Simulation summary

Within HSE06 hybrid DFT, RhTi4Al5 (space group P4/mmm) is found to have a min. optical phonon freq. at Γ (imag. as negative) of 80.73 cm^-1.

Within DFT (PBEsol), SrCaCo2In8 (space group Pmm2) is found to have an electronic density of states near the Fermi level (within about 0.4 eV) of 0.413 states/eV per atom.

PdNiGe (space group P4/nmm) was studied in r2SCAN+rVV10, where its electronic density of states near the Fermi level (within about 0.2 eV) equals 0.158 states/eV per atom.

BeGa2Te4 (space group I-4) (+2% biaxial strain in the (001) plane) was studied in DFT-LDA (remark: doubtful: the result may have an error that comes from the set-up or the analysis), where its harmonic average of the effective mass of holes over crystal directions equals 0.256 m_0.

Ta2Pd2GeSi (space group Pmc2_1) was studied in r2SCAN meta-GGA, where its volume equals 15.3 Å3/atom.

Within DFT-LDA, YNiSb (space group F-43m) (biaxially strained by +0.8% in the (001) plane) is found to have an elastic strain energy of 1.909 meV per atom and a mean in-plane normal stress in the tension-positive convention of 1.953 GPa.

SrAl2SnO6 (space group R32) was studied in SevenNet-l3i5 (machine-learned potential) (remark: without LO-TO splitting), where its maximum zone-center phonon frequency (no LO-TO splitting) equals 780 cm^-1.

Pb2STe (space group Cmmm) was studied in HSE06 hybrid DFT, where its mass density equals 7.830 g cm⁻³, its average nearest-neighbor distance ⟨dNN⟩ equals 3.043 Å, its a-axis lattice constant equals 8.795 Å, its unit-cell parameter b equals 12.54 Å and its length of lattice vector c equals 8.827 Å.